DFT results

[RPBE//rev-vdW-DF2] the reaction EtCpH* → (EtCp)* + H* on Ru/Si-terminated CsCl-type RuSi(110), EtCpH: 1-ethylcyclopentadiene: energy of the transition state relative to the gas-phase reactant = 1.10 eV
[r2SCAN with semicore states] amorphous InGaZnO4 with a low mass density of 5.53 g cm⁻³, In atom (bonded to 6 O at 2.08 to 2.45 Å), quenched, defect-free, sample ID 2 (remark: such values missed their lab check, which had only other elements; a learned potential made the glass): quadrupole coupling C_Q of ¹¹⁵In = 261 MHz
[r2SCAN+rVV10] a free-standing (111) film of 5 cation layers cut from monoclinic (P21/c) HfO2, with 1 NH3 taken up on each face per 49 Å² cell (remark: not checked against measurements; sensitive to the arrangement of H): magnitude of the difference between its faces' vacuum levels = 0.00 eV, change in ionisation energy from the bare film (from the bulk band edge, mean of both faces) = -1.22 eV
[rev-vdW-DF2] NH2/RhAl(110), Al/Rh-terminated surface, cell cross-section 1.01 nm^2 (remark: the surface itself rearranges; at best metastable in rev-vdW-DF2; a forced packing, past saturation): work function (15.8 per nm²) = 3.80 eV, mean Bader charge per adsorbate (15.8 per nm²) = -0.71 e
[r²SCAN] a-InGaZnO (In:Ga:Zn = 2:1:2), O atom (bonded to 2 Ga and 1 Zn; 3.80 Å from the defect) at interstitial H (charge -1; as a hydroxyl; nearest metals Zn at 2.3 Å, Ga at 2.5 Å, Ga at 2.5 Å, Zn at 2.6 Å and Zn at 2.8 Å) (remark: such values missed their lab check; a learned potential made the glass; metals trap two of the electrons, and in HSE06 such forms are almost never as stable as charge +1): quadrupole coupling C_Q of ¹⁷O = 5.29 MHz, field-gradient asymmetry η = 0.29
[harmonic transition-state theory on rev-vdW-DF2] reaction HF* → F* + H* on Mo/N-terminated β-Mo2N(001) (remark: this method missed its lab check on barriers): log10 of the forward rate constant in s⁻¹ (200 °C) = 13.0, log10 of the forward rate constant in s⁻¹ (300 °C) = 13.1, log10 of the forward rate constant in s⁻¹ (400 °C) = 13.0, log10 of the backward rate constant in s⁻¹ (300 °C, per site at unit coverages) = 0.4, log10 of the reaction probability per collision from the gas (300 °C) = 0.0
[r2SCAN with a full core hole] amorphous In-Zn-O with In:Zn = 1:1, O atom (neighbours Zn at 1.96 Å (which has 4 O), In at 2.02 Å (5 O), In at 2.14 Å (6 O)), defect-free, melt-quenched sample 1, broadened by 1 eV, energy scale aligned to the experimental peak of ZnO (remark: not checked against measurements; a learned potential made the glass): peak cross-section of the O K-edge absorption (1st of 2 peaks) = 1.00 Mb, peak cross-section of the O K-edge absorption (2nd of 2 peaks) = 0.82 Mb
[r2SCAN+rVV10] Si(100)-(2×1) passivated with one H per dimer atom, in which 6.8 H/nm² have been swapped for I, 1.18 nm^2 surface supercell: mean Bader charge before the modification (surface Si bonded to 1 I of the added atoms) = 0.68 e, mean Bader charge after the modification (surface Si bonded to 1 I of the added atoms) = 0.46 e, mean length of the intact back bonds to Si before the modification (surface Si bonded to 1 I of the added atoms) = 2.373 Å, mean length of the intact back bonds to Si after the modification (surface Si bonded to 1 I of the added atoms) = 2.372 Å
[LAK on r2SCAN geometries] a-InGaZnO (In:Ga:Zn = 10:1:1), In atom (bonded to 6 O at 2.05 to 2.36 Å), quenched, defect-free, sample ID 4 (remark: such values missed their lab check, which had only other elements; a learned potential made the glass): quadrupole coupling C_Q of ¹¹⁵In = 183 MHz
[r²SCAN] interstitial hydrogen near the interface between Si4O5N2 and Si(001), 0.4 Å into the Si from interface 2, bonded to 1 Si at charge +1, bonded to 1 Si at charge -1, Fermi level at the VBM of Si, against H2 molecules (remark: one site in one model; not checked against measurements): formation energy (charge +1) = 0.32 eV, formation energy (charge 0) = 0.82 eV, formation energy (charge -1) = 1.61 eV
[rev-vdW-DF2] an adlayer of Cp on Al-terminated Al3Ti(110), 1.87 nm² cell: work function (0.5 per nm²) = 4.25 eV, mean Bader charge per adsorbate (0.5 per nm²) = -0.75 e, work function (1.1 per nm²) = 4.22 eV, mean Bader charge per adsorbate (1.1 per nm²) = -0.75 e, work function (1.6 per nm²) = 4.22 eV, mean Bader charge per adsorbate (1.6 per nm²) = -0.76 e
[ωB97M-V//ωB97X-D3(BJ)] breakup of the free negative ion SiH3I⁻ into SiH3 and I⁻ fragments (remark: not checked against measurements): dissociation energy at 0 K = 0.52 eV